{"formula": "amorphous InGaZnO4 cooled from the melt at 3 K/ps", "case": "Zn atom (bonded to 4 O and 1 H; to 4 O without the defect; 2.12 Å from the defect) at interstitial H (charge -1; as H on metal; nearest metals Zn at 1.8 Å, In at 2.0 Å, Zn at 2.1 Å, Ga at 3.1 Å and Ga at 3.4 Å)", "xc": "HSE06 on r2SCAN geometries", "remark": "such values missed their lab check; a learned potential made the glass; usually not the lowest form at this charge; includes a lasting rearrangement of the glass", "quadrupole coupling C_Q of ⁶⁷Zn [MHz]": 31.9}